DFT results

PBEsol gives Si: silicon with 1 C and 2 H added, structure a73453 an energy relative to the starting structure of 1.77 eV.
PBEsol predicts that HfO2: monoclinic HfO2 with 1 Si and 2 H added, and 1 Hf and 1 O removed, in charge state −2, structure bccb1b has an energy relative to the starting structure of -2.07 eV.
PBEsol predicts that SiC: 4H-SiC with 3 C added, in charge state +1, structure 923365 has an energy relative to the starting structure of -0.67 eV.